Simulation summary

[GGA-PBEsol] zinc-blende ZnSe in F-43m: volumetric mass density = 5.371 g/cm3, mean distance to the closest neighbouring atom = 2.438 Å, lattice parameter a = 5.631 Å, average Se-site bond length (4 nearest neighbors) = 2.438 Å [measured: density = 5.266 g/cm³, a = 5.67 Å (298 K)]
[GGA-PBEsol] Sr₂PtSO₆ in #12: volumetric mass density = 5.921 g/cm3, mean distance to the closest neighbouring atom = 1.888 Å, lattice parameter a = 10.10 Å, b lattice parameter = 5.242 Å, length of lattice vector c = 5.597 Å, β (conventional cell) = 109.4 °